Simulation summary

MgRb$_{2}$Se$_{4}$Zn$_{2}$ (space group C2/m), calcium dopant on a magnesium site, 1 out of 4
functional: DFT-PBEsol
computed largest energy gap near the Fermi level: 1.927 eV
computed HOMO-LUMO gap: 1.927 eV

AgAuH$_{6}$Rb$_{2}$ (space group I4/mmm), platinum dopant on a gold site, 1 out of 4
functional: DFT (r2SCAN)
computed largest energy gap near the Fermi level: 1.842 eV
computed HOMO-LUMO gap: 0.000 eV

Al$_{3}$As$_{5}$In$_{4}$P$_{2}$ (space group P1), neutral phosphorus-on-arsenic antisite defect (site 4 of 5), 28-site supercell
functional: DD-RSH-CAM
computed largest energy gap near the Fermi level: 1.437 eV
computed HOMO-LUMO gap: 1.437 eV

InAlSb2 (space group R3m), neutral In-on-Al antisite (site 1 of 2), 32-atom cell
functional: r2SCANh
computed largest energy gap near the Fermi level: 1.202 eV
computed HOMO-LUMO gap: 1.202 eV